Calculated properties

CrPdNa$_2$F$_7$ (Imma) by GGA-PBEsol (remark: doubtful: the cells may be in different spin or electronic states, so their differences needn't come from the stated change) → hole effective mass m$_h$* harmonically averaged over directions 5.661 m_0
AgLi$_2$KI$_4$ (Aem2) by HSE (remark: doubtful) → hole effective mass m$_h$* harmonically averaged over directions 2.439 m_0
Li2AgVS3Se (Cm) by SCAN (remark: doubtful) → hole effective mass m$_h$* harmonically averaged over directions 1.378 m_0
Zn$_2$Na$_2$RbCsS$_4$ (C2) by SOGGA → hole effective mass m$_h$* harmonically averaged over directions 0.773 m_0, mixing energy relative to CsNaZnS$_2$ and RbNaZnS$_2$ in the C2/c structure 2.074 meV atom⁻¹
CaCs$_2$Cl$_2$I$_2$ (I4/mmm) by r2SCAN+D4 → hole effective mass m$_h$* harmonically averaged over directions 1.279 m_0
Ca$_2$GeS$_4$ (Fddd) by GGA-PBEsol → hole effective mass m$_h$* harmonically averaged over directions 0.842 m_0
Th$_2$K$_3$Rb$_5$Se$_8$ (P1) by GGA-PBEsol (remark: doubtful) → hole effective mass m$_h$* harmonically averaged over directions 1.313 m_0
AgBSe$_2$ (P-1), two-dimensional structure, 1 layer by v2-sregTM → hole effective mass m$_h$* harmonically averaged over directions 1.903 m_0